Computed values

CH3NH on Ru(10-11) was studied in rev-vdW-DF2, where its d_min(N–Ru), adsorbate N to surface Ru equals 2.08 Å, its C–H bond length in the adsorbate equals 1.10 Å, its C–N bond length in the adsorbate equals 1.47 Å and its N–H bond length in the adsorbate equals 1.03 Å.